1. MoNb2Zr (P4/mmm): r2SCAN Nb quadrupolar coupling constant CQ (absolute value) 17.3 MHz, Nb NQR frequency ν_NQR (highest line) 2.88 MHz, Mo-site Vzz 1.17 ×10²¹ V/m², EFG asymmetry parameter η at the Mo site 0.00, Mo quadrupolar coupling constant CQ (absolute value) 0.624 MHz, Mo NQR frequency ν_NQR (highest line) 0.187 MHz
2. B-Nb2O5 (C2/c): r2SCAN Nb-site Vzz 6.03 ×10²¹ V/m², EFG asymmetry parameter η at the Nb site 0.45, Nb quadrupolar coupling constant CQ (absolute value) 46.6 MHz, Nb NQR frequency ν_NQR (highest line) 7.65 MHz
3. BiTbTl2Se4 (P2/m): r2SCAN+rVV10 ΔEf -1.05 eV per atom
4. Al5InSr3Ba2 (P-6m2): r2SCAN imaginary part of the interband dielectric function at 0.5 eV 41, imaginary part of the interband dielectric function at 0.75 eV 25, imaginary part of the interband dielectric function at 1 eV 31, imaginary part of the interband dielectric function at 1.25 eV 25, imaginary part of the interband dielectric function at 1.5 eV 18, imaginary part of the interband dielectric function at 2 eV 16